Mg-decorated Σ9 (114)[11̄0] symmetric tilt grain boundary in fcc Ir, substitutional (Ir replaced), solute loading 0.8 atoms per nm² by r2SCAN (remark: a lower structure may exist) => minimum Mg–Ir separation 2.70 Å, QTAIM (Bader) atomic charge of the Mg solute 1.66 e, change in grain boundary normal expansion with respect to the clean boundary 0.00 Å